First-principles data

- m-hafnia, nearest-neighbor Nb_Hf–Sr_Hf pair, charge -2, spin 1/2, about C1 symmetry, nucleus: Nb with 7 O at 1.93 to 2.32 Å, part of the defect and with the most spin: PBEsol on HSE06 geometries (remark: not checked against measurements) C_Q(⁹³Nb) -95.9 MHz
- monoclinic zirconium dioxide (space group #14), nearest-neighbor La_Zr–Nb_Zr pair, charge +1, spin 1/2, about C1 symmetry, nucleus: Nb with 7 O at 1.87 to 2.30 Å, part of the defect, 4.65 Å from the atom with the most spin: HSE (remark: not checked against measurements; a lower, rearranged state exists; the sign means little, as η is near 1) C_Q(⁹³Nb) -76.9 MHz, electric field gradient asymmetry parameter 0.94